We ran BLYP on MoTiCN [R3m] and found that its density of electronic states g(E) within roughly 0.2 eV on either side of the Fermi level is 0.428 states/eV per atom and its average vF is 4.784 10⁵ m/s.

We ran DFT (PBE) on an atomically thin sheet of Ga₃Ag₃S₂Se₄ (on the lattice of In3Ga3S2Se4) and found that its density of electronic states g(E) within roughly 0.2 eV on either side of the Fermi level is 0.230 states/eV per atom.

We ran RPBE on PtSiCSn [P3m1] (at 12 GPa) and found that its density of electronic states g(E) within roughly 0.2 eV on either side of the Fermi level is 0.276 states/eV per atom.

We ran RPBE on NbHfO₄ [P4̄m2] (-3.6% uniaxial strain along [110]) and found that its density of electronic states g(E) within roughly 0.2 eV on either side of the Fermi level is 0.651 states/eV per atom.

When NiZrSi₂ [Pmn2₁] (+1% biaxial strain in the (001) plane, other dimensions held) is calculated with DFT (PBEsol), the density of electronic states g(E) within roughly 0.2 eV on either side of the Fermi level is 0.284 states/eV per atom, the E_strained − E_unstrained is 3.296 meV atom⁻¹ and the mean in-plane normal stress in the tension-positive convention is 3.799 GPa.

We ran rev-vdW-DF2 on MoSnSe₄ [P3̄m1] (on the lattice of SnMoS4) (remark: doubtful) and found that its density of electronic states g(E) within roughly 0.2 eV on either side of the Fermi level is 0.224 states/eV per atom.

When MoWN [P2/m] (+4.5% shear strain between [010] and [100]) is calculated with LAK, the density of electronic states g(E) within roughly 0.2 eV on either side of the Fermi level is 0.532 states/eV per atom.

When Ti₃WC₄ [R3̄m] is calculated with DFT (PBE), the density of electronic states g(E) within roughly 0.2 eV on either side of the Fermi level is 0.265 states/eV per atom.

When V₂Co [Fm3̄m] is calculated with SCAN, the density of electronic states g(E) within roughly 0.2 eV on either side of the Fermi level is 1.554 states/eV per atom and the average vF is 2.576 10⁵ m/s.

We ran r²SCAN+SOC on CSi₇ [Pm] and found that its density of electronic states g(E) within roughly 0.2 eV on either side of the Fermi level is 0.052 states/eV per atom.

When WCS [C2/m] is calculated with r²SCAN+rVV10, the density of electronic states g(E) within roughly 0.2 eV on either side of the Fermi level is 0.388 states/eV per atom.

We ran DFT (PBEsol) on GaNi₂Sb [Pmn2₁] and found that its density of electronic states g(E) within roughly 0.2 eV on either side of the Fermi level is 0.316 states/eV per atom.

When Ti₂RuBiO₆ [R3] is calculated with DFT (PBEsol), the density of electronic states g(E) within roughly 0.2 eV on either side of the Fermi level is 0.350 states/eV per atom.

We ran DFT (PBEsol) on W3Mo [R-3m] and found that its density of electronic states g(E) within roughly 0.2 eV on either side of the Fermi level is 0.489 states/eV per atom, its average vF is 7.859 10⁵ m/s, its orientationally averaged unscreened plasma frequency is 7.775 eV, its Drude plasma frequency for light polarized in the basal plane is 7.730 eV, its ωp ∥ c is 7.864 eV and its directionally averaged resistivity–mean free path product is 7.736 10⁻¹⁶ Ω m².

We ran r2SCAN meta-GGA on rock-salt lanthanum monophosphide (-3% biaxial strain in the (001) plane) (remark: doubtful) and found that its density of electronic states g(E) within roughly 0.2 eV on either side of the Fermi level is 0.085 states/eV per atom.

When Fe2Co3Ni [P3m1] (+1.5% biaxial strain in the (11-20) plane) is calculated with DFT (PBE), the density of electronic states g(E) within roughly 0.2 eV on either side of the Fermi level is 1.106 states/eV per atom, the spin polarization ratio near the Fermi energy is -67.15 %, the largest local magnetic moment (spin contribution) is 2.553 Bohr magnetons, the E_strained − E_unstrained is 3.867 meV atom⁻¹ and the mean in-plane normal stress in the tension-positive convention is 4.440 GPa.